{"formula": "calcium-doped tetragonal Hf0.75Zr0.25O2 (space group P42/nmc) with Ca on 3.12% of its cation sites and compensating vacancies on 1.56% of its O sites", "case": "zero stress, one Hf23Zr8CaO63 special quasirandom structure (SQS)", "xc": "DFT (LDA)", "remark": "the same calculation in r2SCAN+rVV10 missed its lab check; linear only in small fields; functionals disagree widely", "mean static dielectric constant at fixed strain": 47.4, "lowest principal static κ at fixed strain": 20.4, "intermediate principal static dielectric constant at constant strain": 56.4, "largest principal low-frequency dielectric constant, clamped (fixed strain)": 65.3}
{"formula": "polar Pca2₁ Hf0.5Zr0.5O2 with cation-site Al and anion-site H fractions of 3.12% and 1.56% respectively", "case": "zero stress, one Zr16Hf15AlO63H special quasirandom structure (SQS)", "xc": "DFT-HSE06", "mean static dielectric constant at fixed strain": 22.7, "εa at fixed strain (static, long axis)": 19.5, "low-frequency dielectric constant along [010], clamped cell": 24.6, "clamped static relative permittivity along the polar axis c": 24.0}
{"formula": "polar o-HfO2 with 6.25% of the cations replaced by K and 4.69% of the O sites left vacant as compensation", "case": "zero stress, one Hf30K2O61 special quasirandom structure (SQS)", "xc": "DFT-PBEsol", "remark": "the polar phase is strongly distorted", "mean static dielectric constant at fixed strain": 23.8, "εa at fixed strain (static, long axis)": 21.6, "low-frequency dielectric constant along [010], clamped cell": 24.2, "clamped static relative permittivity along the polar axis c": 25.7}
{"formula": "perovskite-phase SrZrO3 with 1 calcium substituted for zirconium and 1 oxygen vacancy for every 8 formula units", "case": "lowest-energy configuration found, zero stress, space group P1, pseudocubic axes a ≤ b ≤ c, single-domain response at 0 K and constant strain", "xc": "r2SCAN+rVV10 with PBEsol's Born charges and ε∞", "remark": "this method missed its lab check; the cell is polar, so this may be a frozen ferroelectric's response", "directionally averaged static relative permittivity εr": 34.7, "static relative permittivity along the a axis": 37.7, "static dielectric constant along b": 35.3, "total (ionic + electronic) dielectric constant in the c direction": 31.2}
{"formula": "BaZrO3 perovskite (1 Zr_Ba + 1 Ba vacancy per 8 f.u.)", "case": "putative ground state (lowest found), stress-free, Pmm2, pseudocubic a ≤ b ≤ c, single domain at 0 K, constant-strain (clamped) response", "xc": "DFT (LDA)", "remark": "the same calculation in r2SCAN+rVV10 missed its lab check; the cell is polar, so this may be a frozen ferroelectric's response", "directionally averaged static relative permittivity εr": 32.0, "static relative permittivity along the a axis": 28.6, "static dielectric constant along b": 33.4, "total (ionic + electronic) dielectric constant in the c direction": 34.0}
{"formula": "monoclinic (P21/c) HfO2 where Al and Gd occupy 6.25% and 6.25% of the cation sites and compensating vacancies occupy 3.12% of the O sites", "case": "zero stress, one Hf28Al2Gd2O62 special quasirandom structure (SQS)", "xc": "r2SCAN+rVV10", "mean static dielectric constant at fixed strain": 18.0, "lowest principal static κ at fixed strain": 15.8, "intermediate principal static dielectric constant at constant strain": 17.9, "largest principal low-frequency dielectric constant, clamped (fixed strain)": 20.4}
{"formula": "scandium-doped tetragonal Hf0.75Zr0.25O2 (space group P42/nmc) with Sc on 12.5% of its cation sites and compensating vacancies on 3.12% of its O sites", "case": "zero stress, one Hf21Zr7Sc4O62 special quasirandom structure (SQS)", "xc": "DFT-r2SCAN", "remark": "the same calculation in r2SCAN+rVV10 missed its lab check; the tetragonal cell is distorted, and is tetragonal only on average", "mean static dielectric constant at fixed strain": 35.5, "lowest principal static κ at fixed strain": 21.1, "intermediate principal static dielectric constant at constant strain": 35.9, "largest principal low-frequency dielectric constant, clamped (fixed strain)": 49.6}
{"formula": "Pca2₁ Hf0.5Zr0.5O2 with 12.5% Ti on the cation sites", "case": "(111) epitaxial film, -2% biaxial strain, alloy modeled by one Hf14Zr14Ti4O64 SQS", "xc": "DFT (LDA)", "remark": "not checked against measurements", "mean static dielectric constant at fixed strain": 24.4, "ε⊥ (static, normal to the film plane, fixed strain)": 26.0, "mean optical dielectric constant": 5.64, "εa at fixed strain (static, long axis)": 21.6, "low-frequency dielectric constant along [010], clamped cell": 26.6, "clamped static relative permittivity along the polar axis c": 25.0}
{"formula": "polar o-HfO2 with 6.25% of the cations replaced by Li and 4.69% of the O sites left vacant as compensation", "case": "zero stress, one Hf30Li2O61 special quasirandom structure (SQS)", "xc": "DFT-PBEsol", "mean static dielectric constant at fixed strain": 25.7, "εa at fixed strain (static, long axis)": 21.3, "low-frequency dielectric constant along [010], clamped cell": 25.5, "clamped static relative permittivity along the polar axis c": 30.4}
{"formula": "La/V co-substituted ZrO2 (monoclinic, P21/c) with cation fractions of 9.38% and 9.38%, respectively", "case": "zero stress, one Zr26La3V3O64 special quasirandom structure (SQS)", "xc": "r2SCAN+rVV10", "mean static dielectric constant at fixed strain": 25.5, "lowest principal static κ at fixed strain": 20.2, "intermediate principal static dielectric constant at constant strain": 26.8, "largest principal low-frequency dielectric constant, clamped (fixed strain)": 29.6}
{"formula": "polar orthorhombic (Pca21) ZrO2 with N on 1.56% of the anion sites and H on 1.56% of the anion sites", "case": "stress-free, Zr32O62NH cell", "xc": "r2SCAN+rVV10", "mean static dielectric constant at fixed strain": 25.0, "εa at fixed strain (static, long axis)": 21.6, "low-frequency dielectric constant along [010], clamped cell": 26.2, "clamped static relative permittivity along the polar axis c": 27.1}
{"formula": "polar o-Hf0.75Zr0.25O2 with 6.25% of the cations replaced by Gd and 1.56% of the O sites left vacant as compensation", "case": "zero stress, one Hf23Zr7Gd2O63 special quasirandom structure (SQS)", "xc": "DFT-r2SCAN", "mean static dielectric constant at fixed strain": 22.7, "εa at fixed strain (static, long axis)": 19.9, "low-frequency dielectric constant along [010], clamped cell": 24.2, "clamped static relative permittivity along the polar axis c": 24.2}
{"formula": "neodymium- and tantalum-doped TiO2 anatase (1 Nd and 1 Ta in place of titanium in 16 formula units)", "case": "most stable of the configurations tested, unstressed P1 structure, axes as in ideal anatase with a ≤ b, single-domain constant-strain values at 0 K", "xc": "r2SCAN+rVV10 with PBEsol's Born charges and ε∞", "remark": "this method missed its lab check; functionals disagree over twofold along one direction; functionals disagree on whether it's polar; the cell is polar, so this may be a frozen ferroelectric's response", "directionally averaged static relative permittivity εr": 40.1, "static relative permittivity along the a axis": 41.2, "static dielectric constant along b": 53.9, "total (ionic + electronic) dielectric constant in the c direction": 25.3}
{"formula": "Y,H-codoped monoclinic Hf0.5Zr0.5O2 (P21/c) with Y on 6.25% of cation sites and H on 3.12% of anion sites", "case": "zero stress, one Hf15Zr15Y2O62H2 special quasirandom structure (SQS)", "xc": "r2SCAN+rVV10", "mean static dielectric constant at fixed strain": 18.0, "lowest principal static κ at fixed strain": 15.0, "intermediate principal static dielectric constant at constant strain": 18.9, "largest principal low-frequency dielectric constant, clamped (fixed strain)": 20.1}
{"formula": "P21/c ZrO2 with 6.25% of the cations replaced by Eu, charge-balanced by O vacancies at 1.56% site concentration", "case": "zero stress, one Zr30Eu2O63 special quasirandom structure (SQS)", "xc": "DFT-r2SCAN", "mean static dielectric constant at fixed strain": 20.0, "lowest principal static κ at fixed strain": 16.9, "intermediate principal static dielectric constant at constant strain": 20.6, "largest principal low-frequency dielectric constant, clamped (fixed strain)": 22.4}
{"formula": "tetragonal ZrO2:Sc,W (P42/nmc, 6.25% Sc and 3.12% W relative to all cations)", "case": "zero stress, one Zr29Sc2WO64 special quasirandom structure (SQS)", "xc": "DFT-PBEsol", "remark": "the same calculation in r2SCAN+rVV10 missed its lab check; the cell is held, and may deform if free", "mean static dielectric constant at fixed strain": 51.5, "lowest principal static κ at fixed strain": 21.4, "intermediate principal static dielectric constant at constant strain": 60.0, "largest principal low-frequency dielectric constant, clamped (fixed strain)": 73.0}
{"formula": "PbTiO3 (perovskite)", "case": "(111) film at 0% biaxial strain, monoclinic Cm, pseudocubic axes named in order a ≤ b ≤ c, single-domain state at 0 K with strain fixed", "xc": "DFT-PBEsol", "remark": "the same calculation in r2SCAN+rVV10 missed its lab check; the cell is polar, so this may be a frozen ferroelectric's response", "directionally averaged static relative permittivity εr": 282, "out-of-plane static dielectric constant": 222, "static relative permittivity along the a axis": 408, "static dielectric constant along b": 408, "total (ionic + electronic) dielectric constant in the c direction": 32.3}
{"formula": "polar o-HfO2 with 12.5% of the cations replaced by Y and 3.12% of the O sites left vacant as compensation", "case": "(001) epitaxial film, -2% biaxial strain, alloy modeled by one Hf28Y4O62 SQS", "xc": "r2SCAN+rVV10", "remark": "not checked against measurements", "mean static dielectric constant at fixed strain": 20.8, "ε⊥ (static, normal to the film plane, fixed strain)": 23.8, "mean optical dielectric constant": 4.60, "εa at fixed strain (static, long axis)": 18.2, "low-frequency dielectric constant along [010], clamped cell": 20.4, "clamped static relative permittivity along the polar axis c": 23.8}
{"formula": "Ga/V co-substituted HfO2 (monoclinic, P21/c) with cation fractions of 9.38% and 9.38%, respectively", "case": "zero stress, one Hf26Ga3V3O64 special quasirandom structure (SQS)", "xc": "DFT-r2SCAN", "mean static dielectric constant at fixed strain": 20.9, "lowest principal static κ at fixed strain": 16.2, "intermediate principal static dielectric constant at constant strain": 22.0, "largest principal low-frequency dielectric constant, clamped (fixed strain)": 24.6}
{"formula": "tetragonal (P42/nmc) HfO2 with Mg on 6.25% of the cation sites and Mo on 6.25% of the cation sites", "case": "stress-free, one quasi-random Hf28Mg2Mo2O64 cell", "xc": "DFT-r2SCAN", "remark": "the same calculation in r2SCAN+rVV10 missed its lab check; the tetragonal cell is distorted, and is tetragonal only on average", "mean static dielectric constant at fixed strain": 33.9, "lowest principal static κ at fixed strain": 21.1, "intermediate principal static dielectric constant at constant strain": 32.6, "largest principal low-frequency dielectric constant, clamped (fixed strain)": 48.0}
{"formula": "Pca2₁ ZrO2 with 6.25% Sn on the cation sites", "case": "(111) epitaxial film, 0% biaxial strain, alloy modeled by one Zr30Sn2O64 SQS", "xc": "DFT (LDA)", "remark": "not checked against measurements", "mean static dielectric constant at fixed strain": 24.2, "ε⊥ (static, normal to the film plane, fixed strain)": 24.0, "mean optical dielectric constant": 5.48, "εa at fixed strain (static, long axis)": 20.8, "low-frequency dielectric constant along [010], clamped cell": 26.1, "clamped static relative permittivity along the polar axis c": 25.9}
{"formula": "rutile-structured TiO2 with Ti-site co-substitution of 2 Mg and 4 Sb per 12-f.u. supercell", "case": "lowest arrangement found, stress-free, space group Pmmn, the ideal rutile cell's axes a ≤ b, single domain at 0 K and fixed strain", "xc": "DFT (LDA)", "remark": "the same calculation in r2SCAN+rVV10 missed its lab check; undoped rutile TiO2 comes out much too soft", "directionally averaged static relative permittivity εr": 29.0, "static relative permittivity along the a axis": 32.9, "static dielectric constant along b": 32.9, "total (ionic + electronic) dielectric constant in the c direction": 21.2}
{"formula": "P21/c HfO2 with 6.25% of the cations replaced by Ba, charge-balanced by O vacancies at 3.12% site concentration", "case": "Hf30Ba2O62 SQS supercell, one configuration, matched to the polar phase's (001) plane at -2% biaxial strain, own lowest-energy orientation", "xc": "DFT-r2SCAN", "remark": "not checked against measurements; the monoclinic phase is strongly distorted", "mean static dielectric constant at fixed strain": 24.7, "static ε^S33 in the film frame, long axis along the normal and twofold axis in the plane": 19.8, "mean optical dielectric constant": 4.49, "lowest principal static κ at fixed strain": 16.2, "intermediate principal static dielectric constant at constant strain": 20.1, "largest principal low-frequency dielectric constant, clamped (fixed strain)": 37.9}
{"formula": "ferroelectric orthorhombic Hf0.5Zr0.5O2 (space group Pca21) with 3.12% of the anion sites occupied by N and 3.12% by F", "case": "zero stress, one Hf16Zr16O60N2F2 special quasirandom structure (SQS)", "xc": "DFT-PBEsol", "mean static dielectric constant at fixed strain": 23.8, "εa at fixed strain (static, long axis)": 21.1, "low-frequency dielectric constant along [010], clamped cell": 25.4, "clamped static relative permittivity along the polar axis c": 25.0}